First-principles data

reaction Ru(dmbd)(CO)3* → Ru(dmbd)(CO)2* + CO* on Ru(0001) precovered with 0.6 dmbd per nm², 1.59 nm² cell, dmbd: 2,3-dimethylbutadiene
functional: optB88-vdW//rev-vdW-DF2
remark: the same calculation in rev-vdW-DF2 missed its lab check on clean surfaces' barriers
transition-state energy relative to the gas-phase reactant: -3.41 eV
ΔETS relative to the clean surface (gas-phase reference for both): -0.05 eV

HCl(ads) → Cl(ads) + H(ads) on Mo(110) at 8.0 nm⁻² N precoverage, slab cell with a surface area of 1.12 nm²
functional: r²SCAN+rVV10//rev-vdW-DF2
remark: the same calculation in rev-vdW-DF2 missed its lab check on clean surfaces' barriers; any barrier to entering the layer is left out
transition-state energy relative to the gas-phase reactant: 0.17 eV

the reaction Rh(cod)(Cp)* → Rh(cod)* + (Cp)* on Rh(111) precovered with 10.2 H per nm², 1.57 nm² cell, cod: 1,5-cyclooctadiene
functional: r²SCAN+rVV10//rev-vdW-DF2
remark: the same calculation in rev-vdW-DF2 missed its lab check on clean surfaces' barriers; any barrier to entering the layer is left out; the saddle is mainly another motion than the bond's breaking; the slab's lower magnetic state isn't used
transition-state energy relative to the gas-phase reactant: -1.00 eV